ordered Hf<sub>0.25</sub>Ti<sub>0.75</sub>C (space group P4/mmm, no. 123)
functional: DFT-PBEsol
crystal density: 7.287 g cm⁻³
average distance from each atom to its closest neighbor: 2.136 Å
length of lattice vector a: 3.107 Å
c-axis lattice parameter: 8.740 Å
average nearest-neighbor distance at the 6-coordinate Ti site: 2.185 Å

Ga<sub>2</sub>Zn<sub>3</sub> (space group R-3m, no. 166)
functional: DFT-PBEsol
crystal density: 6.792 g cm⁻³
average distance from each atom to its closest neighbor: 2.615 Å
length of lattice vector a: 4.171 Å
c-axis lattice parameter: 16.33 Å
average nearest-neighbor distance at the 14-coordinate Zn site: 2.968 Å

TiCuAl2 (space group P-6m2)
functional: DFT-PBEsol
crystal density: 4.680 g cm⁻³
average distance from each atom to its closest neighbor: 2.629 Å
length of lattice vector a: 2.815 Å
c-axis lattice parameter: 8.553 Å
average nearest-neighbor distance at the 12-coordinate Cu site: 2.693 Å

LiNO3 (space group R-3c)
functional: DFT-r2SCAN
crystal density: 2.454 g cm⁻³
average distance from each atom to its closest neighbor: 1.431 Å
length of lattice vector a: 4.664 Å
c-axis lattice parameter: 14.86 Å
average nearest-neighbor distance at the 6-coordinate Li site: 2.121 Å
measured: density = 2.38 g/cm³ (298 K), a = 4.68, c = 15.23 Å (G0_1 type)